r2SCAN+SOC predicts that Se substituting for S in La2BiS in R-3m (14.3% Se) has an average DOS within approximately ±0.4 eV of the Fermi level of 0.458 states/eV per atom. HSE06 hybrid DFT gives a neutral Sn vacancy (site 2 of 2) in a sheet of HfNbSn2S8 (36-atom cell) an average DOS within approximately ±0.4 eV of the Fermi level of 0.217 states/eV per atom. HSE06 hybrid DFT gives cobalt on the rhodium site in SnPtRhSc in I4̄m2, #119 (1-in-8 replacement) an average DOS within approximately ±0.4 eV of the Fermi level of 0.269 states/eV per atom, a spin polarization near EF of 1.51 %, a M_tot per cell of 1.929 μ_B and a maximum spin magnetic moment on a single atom of 1.880 μ_B. r2SCAN+SOC gives CrMoNbTa in F4̄3m, #216 an average DOS within approximately ±0.4 eV of the Fermi level of 0.921 states/eV per atom. DFT (PBEsol) predicts that a neutral hydrogen interstitial defect in Zn₂NbTi in P4/mmm, #123 (supercell of 32 atoms) has an average DOS within approximately ±0.4 eV of the Fermi level of 0.660 states/eV per atom. BLYP predicts that W substituting for Sc in Sc2NbSi2 in P4/mbm (1 in 12) has an average DOS within approximately ±0.4 eV of the Fermi level of 0.771 states/eV per atom. r2SCAN meta-GGA gives Al₂GaNiRh₂Ti₃ in Amm2, #38 an average DOS within approximately ±0.4 eV of the Fermi level of 0.470 states/eV per atom. r2SCAN meta-GGA gives nickel on the rhodium site (next to 4 Mg, 6 Rh and 4 Ti) in Rh₃Ti₂Mg in P4/mmm, #123 (1-in-12 replacement) an average DOS within approximately ±0.4 eV of the Fermi level of 0.780 states/eV per atom. vdW-DF3-opt1 gives a neutral Hf-on-Zr antisite in HfZrGe2 in R-3m (28-atom cell) an average DOS within approximately ±0.4 eV of the Fermi level of 0.270 states/eV per atom. HSE06 hybrid DFT predicts that a neutral nitrogen-site vacancy in ZnLaAsN in P6₃mc, #186 (supercell of 32 atoms) has an average DOS within approximately ±0.4 eV of the Fermi level of 0.493 states/eV per atom. HSE06 hybrid DFT gives ZnHf₂C in P6₃/mmc, #194 an average DOS within approximately ±0.4 eV of the Fermi level of 0.403 states/eV per atom. HSE06 hybrid DFT gives a neutral iridium-site vacancy in IrTi₃ in Fm3̄m, #225 (supercell of 32 atoms) an average DOS within approximately ±0.4 eV of the Fermi level of 0.916 states/eV per atom. r2SCAN meta-GGA gives Rh₃Te₈ in R3̄, #148 an average DOS within approximately ±0.4 eV of the Fermi level of 0.326 states/eV per atom. optPBE-vdW predicts that Ru₂YBP in Cmcm, #63 has an average DOS within approximately ±0.4 eV of the Fermi level of 0.557 states/eV per atom. HSE06 hybrid DFT predicts that Co₃FeSc₄ in I4/mmm, #139 has an average DOS within approximately ±0.4 eV of the Fermi level of 0.300 states/eV per atom. GAM gives iridium on the cobalt site (next to 8 Co) in GaCo₃ in Fm3̄m, #225 (1-in-24 replacement) an average DOS within approximately ±0.4 eV of the Fermi level of 1.161 states/eV per atom, a spin polarization near EF of -70.49 % and a maximum spin magnetic moment on a single atom of 1.932 μ_B. DFT (PBEsol) predicts that magnesium on the indium site in Heusler InAu₂Hf (1-in-8 replacement) has an average DOS within approximately ±0.4 eV of the Fermi level of 0.288 states/eV per atom. HISS predicts that YRhAuAg in Pmmm (remark: doubtful) has an average DOS within approximately ±0.4 eV of the Fermi level of 0.167 states/eV per atom. r2SCAN meta-GGA gives Mo₂WO₆ in P4₂/mnm, #136 an average DOS within approximately ±0.4 eV of the Fermi level of 0.348 states/eV per atom. HSE06 hybrid DFT gives indium on the scandium site in ZrScS in P4/nmm, #129 (1-in-8 replacement) an average DOS within approximately ±0.4 eV of the Fermi level of 0.540 states/eV per atom. DFT-LDA predicts that Au in Im3̄m, #229 has an average DOS within approximately ±0.4 eV of the Fermi level of 0.287 states/eV per atom. r2SCAN meta-GGA predicts that a neutral Pt-on-As antisite in Pt5GaAs in P4/mmm (28-atom cell) has an average DOS within approximately ±0.4 eV of the Fermi level of 0.483 states/eV per atom. DFT-LDA gives Pb₆CdZnZr₁₀ in P3̄1m, #162 an average DOS within approximately ±0.4 eV of the Fermi level of 0.764 states/eV per atom. r2SCAN+rVV10 gives silver on the nickel site (next to 4 Co and 8 Ni) in CuNi₆Co in P4/mmm, #123 (1-in-24 replacement) an average DOS within approximately ±0.4 eV of the Fermi level of 1.004 states/eV per atom, a spin polarization near EF of -70.62 %, a M_tot per cell of 22.9 μ_B and a maximum spin magnetic moment on a single atom of 2.098 μ_B. r2SCAN+SOC gives mercury on the gold site in ZnAu₂Mg₃ in P4/mmm, #123 (1-in-16 replacement) an average DOS within approximately ±0.4 eV of the Fermi level of 0.285 states/eV per atom. r2SCAN meta-GGA predicts that a neutral Pd vacancy (14-fold site) in YPd8Ga4 in C2/m (26-atom cell) has an average DOS within approximately ±0.4 eV of the Fermi level of 0.397 states/eV per atom. r2SCAN meta-GGA predicts that Rh2ZnIn5 in P42/m has an average DOS within approximately ±0.4 eV of the Fermi level of 0.312 states/eV per atom. HSE06 hybrid DFT predicts that rhodium on the cobalt site (site 1 of 3) in Co₃U in C2/m, #12 (1-in-27 replacement) has an average DOS within approximately ±0.4 eV of the Fermi level of 0.768 states/eV per atom. r2SCAN+rVV10 predicts that aluminum on the silicon site (site 2 of 3) in SrSi₆ in Cmcm, #63 (1-in-36 replacement) has an average DOS within approximately ±0.4 eV of the Fermi level of 0.256 states/eV per atom. DFT (PBEsol) predicts that Ag substituting for Rh (site 1 of 2) in SrRh2 in P63/mmc (12.5% Ag) has an average DOS within approximately ±0.4 eV of the Fermi level of 1.029 states/eV per atom. HSE06 hybrid DFT gives a neutral Se vacancy (site 4 of 4) in NbWMo2Se8 in Imm2 (24-atom cell) (remark: doubtful: the average over energy may be far from the value at the Fermi level itself, and can even change the other way) an average DOS within approximately ±0.4 eV of the Fermi level of 0.105 states/eV per atom. AM05 predicts that MgZr9In2 in P4/mmm has an average DOS within approximately ±0.4 eV of the Fermi level of 0.983 states/eV per atom.